Within HSE06 + spin-orbit coupling, valence-band holes in CBBF [No. 155] is found to have a maximum PF/τ at 300 K of 14 ×10¹⁰ W/(m K² s), a maximum PF/τ at 600 K of 21 ×10¹⁰ W/(m K² s) and a maximum PF/τ at 900 K of 24 ×10¹⁰ W/(m K² s). Conduction electrons in tetragonal germanium dioxide was studied in HSE06 + spin-orbit coupling, where its maximum PF/τ at 300 K equals 2.2 ×10¹⁰ W/(m K² s), its maximum PF/τ at 600 K equals 6.1 ×10¹⁰ W/(m K² s) and its maximum PF/τ at 900 K equals 11 ×10¹⁰ W/(m K² s).